DFT results

GeMoSi (space group I4mm, #107), +1% (001) biaxial strain; LDA (VWN) (remark: doubtful); near-Fermi-level density of states (DOS, window half-width ≈ 0.2 eV): 0.125 states/eV per atom
CuAu-ordered Ga0.5Al0.5N, uniaxial [001] strain of +3%, laterally clamped; revTPSS; ΔE vs. the undeformed cell: 7.797 meV atom⁻¹; uniaxial stress (tension positive): 7.996 GPa